Q: What does r²SCAN give for tetragonal P42/nmc Hf$_{0.5}$Zr$_{0.5}$O$_2$ with Gd substituting 12.5% of the cation sites and charge-compensating vacancies on 3.12% of the O sites (+2% biaxial strain relative to the polar phase's (001) plane, lowest-energy orientation for this phase, one Hf$_{14}$Zr$_{14}$Gd$_4$O$_{62}$ SQS cell) (remark: not checked against measurements; the tetragonal cell is distorted, and is tetragonal only on average)?
A: The shortest pseudocubic lattice parameter is 5.077 Å, the intermediate pseudocubic lattice parameter is 5.200 Å and the maximum pseudocubic lattice parameter is 5.391 Å.

Task: estimate the rev-vdW-DF2 result for the reaction chd* → cyclo[CH2CHCHCHCHCH]* + H* on Si-terminated C49-TiSi2(021) (axes a < c < b) (chd: 1,3-cyclohexadiene) (remark: this method missed its lab check).
Answer: activation energy (E$_a$) relative to the adsorbed reactant state 0.98 eV and apparent activation energy relative to the gas-phase reactant -0.39 eV

Q: What does a collision-limit estimate on r2SCAN-D4//PBE0-D3(BJ) with Lindemann falloff give for the gas-phase reaction cyclo[CH2CH2CH2CH2CH2CH2] → cyclo[CH2CH2CH2CH2CH2CH] + H (remark: not checked against measurements)?
A: The log10 of the upper limit to the rate constant in s⁻¹ at 300 °C in 100 Pa of N$_2$ is -17.3.

Task: estimate the rev-vdW-DF2 result for the deposition of MoSi$_2$(s) from Mo(C$_6$H$_6$)$_2$(g) and 4 SiHCl$_3$(g), releasing 2 C$_6$H$_6$(g), 2 SiCl$_4$(g) and 4 HCl(g) (remark: this method missed its lab check, putting depositions too far uphill).
Answer: ΔE$_{elec}$ of reaction 0.05 eV, Gibbs free energy of reaction at 200 °C and 1 bar partial pressure of each gas -1.75 eV, Gibbs free energy of reaction at 300 °C and 1 bar partial pressure of each gas -2.11 eV and Gibbs free energy of reaction at 400 °C and 1 bar partial pressure of each gas -2.47 eV

Q: What does r2SCAN+rVV10//rev-vdW-DF2 give for the (110) surface of RuSi [Pm-3m] (remark: not checked against measurements)?
A: The WF is 5.05 eV.

Q: What does ωB97M-V//ωB97X-D3(BJ) give for gas-phase negative ion formation via e⁻ + AlOBr → AlO + Br⁻ (remark: not checked against measurements)?
A: The thermochemical threshold E$_{th}$(0 K) is 0.40 eV.

Q: What does rev-vdW-DF2//r2SCAN+rVV10 give for initially clean Ir(111) after adsorption of 1.3 N atoms per nm² (periodic surface cell, 0.76 nm² in area) (remark: r2SCAN+rVV10 missed its lab check on level shifts)?
A: The Φ is 5.78 eV and the ΔΦ relative to the unmodified surface is 0.02 eV.

Task: estimate the harmonic transition-state theory on optB88-vdW//rev-vdW-DF2 result for the dissociation of adsorbed Al(CH$_3$)$_3$ into adsorbed Al(CH$_3$)$_2$ and CH$_3$ on Al-terminated θ-CuAl$_2$(001) with 4.1 preadsorbed CH$_3$ per nm² (slab area 1.46 × 10⁻¹⁴ cm² per cell) (remark: the same calculation in rev-vdW-DF2 missed its lab check on clean surfaces' barriers; the saddle has no imaginary mode on a rigid slab; the surface itself rearranges; may be too fast, as any rise to the separated fragments isn't counted).
Answer: log10 γ (reaction probability per gas-phase collision with the surface, no blocking by the layer, 300 °C) -1.1

Task: estimate the HSE06-D3(BJ)//r2SCAN+rVV10 result for the reaction GeCl4 → GeCl3* + Cl* (opening one of the surface's Si-O bonds) on dried amorphous SiO2, with strained, exposed Si and 1.4 free OH per nm² (1.45 nm² cell) (remark: not checked against measurements; one patch of a glass that a learned potential made; the slab has a lower form).
Answer: adsorbed-product state energy with respect to the isolated reactants -1.09 eV

Q: What does scalar-relativistic r2SCAN give for a two-atom system of uncharged B and K in free space (pair potential normalized to the Coulomb repulsion of the bare nuclei, lowest electronic state obtained) (remark: not checked against measurements)?
A: The screening function χ at an internuclear separation of 0.07 Å is 0.622, the screening function χ at an internuclear separation of 0.1 Å is 0.527, the screening function χ at an internuclear separation of 0.125 Å is 0.464, the screening function χ at an internuclear separation of 0.15 Å is 0.414, the screening function χ at an internuclear separation of 0.2 Å is 0.335 and the screening function χ at an internuclear separation of 0.25 Å is 0.271.

Q: What does PBE0-D3(BJ)//ωB97X-D3(BJ) give for gaseous GeI2 (name: diiodogermylene) (remark: not checked against measurements; probably a little low, as the bonds to iodine come out too short)?
A: The vertical electron affinity EA_v is 1.63 eV and the VDE of the anion is 1.95 eV.

Task: estimate the r²SCAN result for an In atom (bonded to 6 O; 3.54 Å from the defect) at an O vacancy (charge +2; the missing O was bonded to 1 In and 2 Ga; nearest metals Ga at 2.2 Å, In at 2.3 Å, Ga at 2.4 Å, Ga at 3.4 Å and Zn at 3.5 Å) in amorphous In-Ga-Zn oxide (In:Ga:Zn = 2:3:1) (remark: not checked against measurements; a learned potential made the glass; without the cell's charged background, about 0.2 eV higher per unit of positive charge; with the core hole its sign may differ).
Answer: initial-state In 1s core-level shift (CLS) from the mean In binding energy in the defect-free film -0.02 eV and initial-state chemical shift of the In 1s XPS binding energy from the same atom's defect-free value 0.04 eV

Q: What does GGA-PBEsol give for α-PbO2-type TiO2 with 4 Al for Ti and 2 O vacancies in 12 formula units (most stable arrangement identified, cell fully relaxed at 0 GPa) (remark: the same calculation in r2SCAN+rVV10 missed its lab check; the α-PbO2-type cell is probably only metastable; these methods wrongly put other TiO2 phases below rutile; the α-PbO2-type cell's phonons weren't tested)?
A: The relative phase energy E − E(rutile) is -20.6 meV per formula unit.

Task: estimate the a collision-limit estimate on ωB97M(2)//PBE0-D3(BJ) result for the gas-phase reaction CoCp(CO)(thf) → CoCp(thf) + CO (thf: tetrahydrofuran) (remark: not checked against measurements; the functionals disagree widely; a ground state's spin is unsure).
Answer: upper-bound log10 k(p→∞) at 200 °C, with k in s⁻¹ 2.1, upper-bound log10 k(p→∞) at 300 °C, with k in s⁻¹ 4.9 and upper-bound log10 k(p→∞) at 400 °C, with k in s⁻¹ 6.9

Q: What does rev-vdW-DF2 give for CH$_3$N(CH)CH$_2$* on Al/Rh-terminated RhAl(110)?
A: The total net Bader charge summed over the adsorbate atoms is -0.14 e, the ΔΦ (after minus before adsorption) at one adsorbate per 1.01 nm² is -1.15 eV and the highest unscaled harmonic adsorbate frequency ω$_{max}$ is 3046 1/cm.

Task: estimate the RPBE + transition-state theory with a kT/h prefactor result for a near-interface N dangling bond with mixed back bonds (two Si, one Ga) for Si$_3$N$_4$ on polar-oriented Al$_{0.25}$Ga$_{0.75}$N (1.1 Å into the amorphous Si3N4 from interface 1, the metal face, (0001), of Al0.25Ga0.75N against Si3N4, total charge 0, reaction: N• + H2 → N-H + H) (remark: one path at one site in one model; the released atom ends up bonded, not free; more than one step, with one saddle converged; not checked against measurements).
Answer: log10(k$_f$/s⁻¹) with zero-point energy correction at 125 °C 10.6, log10(k$_f$/s⁻¹) with zero-point energy correction at 400 °C 11.8, base-10 logarithm of the reverse rate constant (s⁻¹) including zero-point energy at 125 °C -10.2 and base-10 logarithm of the reverse rate constant (s⁻¹) including zero-point energy at 400 °C -0.5

Task: estimate the ωB97M-V/C-PCM//B3LYP-D4 result for the breaking of the Si-O bond in a cluster model of SiO$_2$, Si(OH)$_3$-OSiF$_3$, on reaction with HF$_2$⁻ in the aqueous phase (explicit solvation by 3 further H2O, 1 mol dm⁻³ etchant, by an associative mechanism) (remark: this method missed its lab check; the change with temperature is unreliable).
Answer: log10 of the reaction rate per bond in 1/s from the Eyring equation at 80 °C with 1 M etchant 6.7

Q: What does r2SCAN+rVV10 give for the removal of one surface atom as InBr3(g) on HBr-adsorbed a-InGaZnO$_4$ (12.0 HBr/nm², initially bare surface) (periodic surface cell, 1.16 nm² in area) (remark: not checked against measurements; a rebuilt layer, which a real surface needn't reach; an upper bound; one patch of a glass that a learned potential made)?
A: The ΔE$_{removal}$ at the most favorable site found, with any ligands drawn from the surface is 2.42 eV.

Q: What does RPBE on r2SCAN+rVV10 geometries give for a metal-ferroelectric-metal stack of (001)-oriented P4mm KNbO$_3$ and Au(001) electrodes at zero bias (17 cation planes thick, ending in KO, fcc Au strained to fit the film, abrupt single-domain model) (remark: the same calculation in HSE06 missed its lab check; a band edge is near the Fermi level in r2SCAN+rVV10, so carriers may spill into the film)?
A: The n-type SBH (polarization away from the interface) is 1.56 eV, the electron SBH at the interface on the head side of the polarization vector is 1.21 eV, the p-type Schottky barrier with polarisation pointing away from the interface is 0.08 eV and the Φ$_p$ (P pointing toward the interface) is 0.43 eV.

Q: What does DD-r2SCAN give for a tin-for-lanthanum substitution (Sn$_{La}$) in hexagonal lanthanum oxide [P$\bar{3}$m1, No. 164] (energetically preferred configuration in each charge state) (remark: not checked against measurements)?
A: The relaxation volume in charge state +1 with the Fermi level at the valence band maximum is -2.7 Å3, the relaxation volume at charge +1, Fermi level at the bottom of the conduction band is -2.2 Å3, the sensitivity of the defect formation energy to biaxial tensile strain in the (001) plane, charge state +1, electron chemical potential at the VBM is 171 meV/%, the dE_f/dε for uniaxial stress ∥ [100] (ε > 0 in tension, q = +1, E$_F$ = E$_{VBM}$, min. over orientations) is 33 meV/% and the strain coefficient of the formation energy (tension positive) for uniaxial loading along [100] with free lateral relaxation, most positive over orientations, charge +1, Fermi level at E$_V$ is 33 meV/%.

Task: estimate the r2SCAN+rVV10 result for zinc blende AlN with Li on 4.17% of the cation sites and Ti on 8.33% of the cation sites (stress-free, one quasi-random Al42Ti4Li2N48 cell) (remark: not checked against measurements).
Answer: a-axis lattice parameter 4.393 Å

Task: estimate the rev-vdW-DF2 on r2SCAN+rVV10 geometries result for Fe (single atom) / free-standing pristine 1L 1H-MoS$_2$ (remark: not checked against measurements).
Answer: out-of-plane migration barrier through the layer from the landing site 2.13 eV

Q: What does PBEsol ΔSCF on r2SCAN+rVV10 geometries give for an O atom (in ClMoO2; bonded to Mo, and to 3 Mo of the surface; one of 2 alike) of reacted MoO2Cl2 (split into ClMo (on Mo), 2 × O (on Mo) and Cl (on Mo)) on bare (110)-oriented molybdenum surface (0.89 nm⁻² coverage) (remark: its lab check passed, but had no case like this; other products may be lower)?
A: The BE(O 1s) relative to the Fermi edge with single-line experimental calibration is 530.83 eV.

Task: estimate the r²SCAN result for a titanium-for-hafnium substitution (Ti$_{Hf}$) in monoclinic hafnium oxide.
Answer: Q$_{Bader}$(Ti), q = 0 2.35 e, Q$_{Bader}$(Ti), q = -1 2.05 e and Q$_{Bader}$(Ti), q = -2 1.69 e

Task: estimate the r2SCAN+rVV10 result for perovskite SrTiO3 with 1 Zr for Ti in 4 formula units ((110) film at +2% biaxial strain, space group P1) (remark: not checked against measurements; for one orientation of the dopants).
Answer: normalised weight w_O at the valence band edge 0.98, Ti contribution to the conduction band minimum 0.90 and O contribution to the conduction band minimum 0.08

Q: What does LAK on r2SCAN geometries give for Sb-doped In$_2$O$_3$ (Ia-3, 6.25% of In sites substituted, 1.9×10²¹ cm⁻³) (periodically repeated neutral dopants, site with 6 O neighbors, r2SCAN lattice constants of the pristine host, no SOC) (remark: not checked against measurements)?
A: The theoretical mean energy of the Sb s level in the gap (above the valence band edge) is 2.29 eV, the theoretical bottom of the Sb s level in the gap (above the valence band edge) is 2.08 eV, the theoretical top of the Sb s level in the gap (above the valence band edge) is 2.43 eV, the filling of the Sb s level in the gap is 100 % and the share on Sb of the Sb s level in the gap is 31 %.

Task: estimate the PBE0-D3(BJ) result for the gas-phase reaction Rh(EtCp)(CO)2 + H2 → RhH(CO)2 + EtCpH.
Answer: size of the imaginary frequency along the reaction coordinate at the transition state 1129 1/cm, H···H separation in the TS geometry for the bond undergoing cleavage 1.085 Å, d$_{TS}$(Rh-C), breaking bond 2.861 Å, internuclear distance of the partially formed C-H bond in the activated complex 1.442 Å and internuclear distance of the partially formed Rh-H bond in the activated complex 1.676 Å

Q: What does rev-vdW-DF2 give for adsorbed N$_2$ on a ruthenium (0001) surface already covered with 1.3 ethylbenzene molecules per square nanometer (1.59 nm² cell, PhEt: ethylbenzene) (remark: this method missed its lab check on clean surfaces)?
A: The binding energy to the surface (negative if bound) is -0.73 eV.

Task: estimate the ωB97M-V//ωB97X-D3(BJ) result for gaseous SiMe3(StBu) (name: (tert-butanethiolato)trimethylsilane).
Answer: energy change of the cation on relaxation from the neutral geometry -0.29 eV

Task: estimate the ωB97M-V/C-PCM//B3LYP-D4 result for the aqueous oxidation of the Si-H bond of Si-H on the dimer of a nine-atom cage cut from Si(100) and capped with H (a cluster model of silicon) by peracetic acid (oxidation by a one-step mechanism, 1 mol dm⁻³ etchant, 3 explicit water molecules added) (remark: this method missed its lab check; B3LYP-D4 and ωB97M-V disagree, so the saddle may be misplaced; probably too high, as this functional overestimates saddles with a long O-O bond).
Answer: Gibbs energy of activation at 25 °C taken as the largest increase from the reactants or any preceding minimum 147.1 kJ mol⁻¹ and log10 of the reaction rate per bond in 1/s from the Eyring equation at 25 °C with 1 M etchant -13.0

Task: estimate the HSE06 on r2SCAN+rVV10 geometries result for a free-standing (100) slab of polar orthorhombic (Pca21) ZrO$_2$ with 8 cation layers (polar axis: c, surface substitution: one O by 2 F, substitutions per face: 2, cell area: 26 Å²) (remark: this method missed its lab check; the k-mesh can miss a band edge).
Answer: ionization energy (IE) from the bulk VBM to the mean vacuum level of the two faces 10.26 eV

Task: estimate the r²SCAN result for Se_N at the (0001) I1 stacking fault in AlN (aluminum nitride) [P6$_3$mc, No. 186] (charge state +1).
Answer: Bader charge of Se at the site nearest the fault plane -1.68 e, d$_{min}$(Se–X) at the site nearest the fault plane, X = any neighboring atom 2.279 Å, Bader charge of Se far from the fault -1.69 e and Se nearest-neighbour distance far from the fault plane 2.276 Å